Calculated properties

Within r²SCAN+SOC, VFe3Si4 (R3) is found to have an orbital moment of Fe with magnetisation in the [1 −0.71 −0.41] direction of 0.035 Bohr magnetons and an orbital moment of Fe with magnetisation in the [1 0.92 0.40] direction of 0.034 Bohr magnetons.
V2FePd6 (Fmmm) was studied in r²SCAN+SOC, where its V orbital moment for magnetization along the c axis equals 0.011 Bohr magnetons, its Fe orbital moment for magnetization along the c axis equals 0.034 Bohr magnetons, its orbital magnetic moment of vanadium with spins along the a axis equals 0.020 Bohr magnetons and its orbital magnetic moment of iron with spins along the a axis equals 0.035 Bohr magnetons.
CoNi2Pt (P4/mmm) was studied in r²SCAN+SOC, where its orbital magnetic moment of nickel with spins along the a axis equals 0.034 Bohr magnetons.
Within r²SCAN+SOC, Ti2MnRh3 (Cmmm) is found to have a Mn orbital moment for magnetization along the c axis of 0.015 Bohr magnetons, a Ti orbital moment for magnetization along the b axis of -0.008 Bohr magnetons and a Mn orbital moment for magnetization along the b axis of 0.014 Bohr magnetons.
Within r²SCAN+SOC, NiPd2Pt (P4mm) is found to have a Ni orbital moment for magnetization along the c axis of 0.038 Bohr magnetons, a Pt orbital moment for magnetization along the c axis of 0.090 Bohr magnetons, an orbital magnetic moment of nickel with spins along the a axis of 0.026 Bohr magnetons and an orbital magnetic moment of platinum with spins along the a axis of 0.129 Bohr magnetons.
Within r²SCAN+SOC, Mo5Mn (Cmmm) is found to have an orbital magnetic moment of manganese with spins along the a axis of 0.027 Bohr magnetons and a Mn orbital moment for magnetization along the b axis of 0.022 Bohr magnetons.
Within r²SCAN+SOC, Fe7Co (Pmmm) is found to have a Co orbital moment for magnetization along the b axis of 0.067 Bohr magnetons.
D019 Fe3Sn (P63/mmc) was studied in r²SCAN+SOC, where its Fe orbital moment for magnetization along the c axis equals 0.065 Bohr magnetons and its orbital magnetic moment of iron with spins along the a axis equals 0.061 Bohr magnetons.
TiCrB3 (Cmcm) was studied in r²SCAN+SOC, where its orbital moment of Cr with magnetisation in the [0.85 0.01 1] direction equals -0.015 Bohr magnetons and its μ_orb of Cr (spins ∥ [0 2 −1]) equals -0.011 Bohr magnetons.
Within r²SCAN+SOC, FeRu3Ga2 (P4/mmm) is found to have a μ_orb of Fe (spins ∥ [1 −1 0]) of 0.054 Bohr magnetons and a Fe orbital moment for magnetization along the c axis of 0.056 Bohr magnetons.
MnPd15Au4 (P4/mmm) was studied in r²SCAN+SOC, where its Mn orbital moment for magnetization along the c axis equals 0.014 Bohr magnetons and its orbital magnetic moment of manganese with spins along the a axis equals 0.015 Bohr magnetons.
BaLaMnSe4 (Cmcm) was studied in r²SCAN+SOC, where its Mn orbital moment for magnetization along the b axis equals 0.028 Bohr magnetons and its Mn orbital moment for magnetization along the c axis equals 0.021 Bohr magnetons.
Within r²SCAN+SOC, Zr2MnRu5Si2 (P4/mbm) is found to have a Mn orbital moment for magnetization along the c axis of 0.022 Bohr magnetons and an orbital magnetic moment of manganese with spins along the a axis of 0.017 Bohr magnetons.
Fe2VGa (P4/mmm) was studied in r²SCAN+SOC, where its Fe orbital moment for magnetization along the c axis equals 0.044 Bohr magnetons and its orbital magnetic moment of iron with spins along the a axis equals 0.043 Bohr magnetons.
Within r²SCAN+SOC, VNiPt2 (I4/mmm) is found to have a μ_orb of V (spins ∥ [1 −1 0]) of 0.030 Bohr magnetons and a μ_orb of Ni (spins ∥ [1 −1 0]) of 0.001 Bohr magnetons.
Within r²SCAN+SOC, Y2Co2Ru (C2/c) is found to have a Ru orbital moment for magnetization along the b axis of 0.031 Bohr magnetons, an orbital moment of Y with magnetisation in the [1 0 0.89] direction of -0.007 Bohr magnetons, an orbital moment of Co with magnetisation in the [1 0 0.89] direction of 0.076 Bohr magnetons and an orbital moment of Ru with magnetisation in the [1 0 0.89] direction of 0.037 Bohr magnetons.